underdense amorphous InGaZnO₄ of density 5.53 g/cm³, O atom (bonded to 1 In, 1 Ga and 1 Zn; to 1 In, 1 Ga and 2 Zn without the defect; 3.10 Å from the defect) at an O vacancy holding one H (charge -1; as H on metal; the missing O was bonded to 1 In and 2 Zn; nearest metals Zn at 1.2 Å, In at 1.9 Å, Zn at 2.1 Å, Ga at 3.1 Å and Zn at 3.7 Å) by DFT-r2SCAN (remark: not checked against measurements; a learned potential made the glass; metals trap two of the electrons, and in HSE06 such forms are almost never as stable as charge +1; includes a lasting rearrangement of the glass; without the cell's charged background, about 0.2 eV higher per unit of positive charge; with the core hole its sign may differ) -> O 1s XPS binding energy shift (initial-state approximation) referenced to the mean of all O sites in the defect-free film -0.51 eV, O 1s binding energy shift in the initial-state approximation, relative to the same atom without the defect -0.52 eV